Calculated properties

low quartz SiO2(10-10) with 7.6 vicinal silanols per square nanometre, etch step (*O)2Si(OH)2 + H2O(g) → (*O)Si(OH)3 + *OH (H2O breaking the Si-O back bond, with a neighbouring group of the surface as the proton's relay; once the site has reacted with 1 H2O), periodic slab with a lateral area of 1.31 nm² by HSE06-D3(BJ)//r2SCAN+rVV10 => theoretical gap of the thin slab with its surface states (before the step) 7.45 eV, highest occupied level of the slab (before the step, relative to vacuum) -9.45 eV, lowest unoccupied level of the slab (before the step, relative to vacuum) -2.00 eV, theoretical gap of the thin slab with its surface states (at the transition state) 7.11 eV, theoretical gap of the thin slab with its surface states (with the products adsorbed) 7.13 eV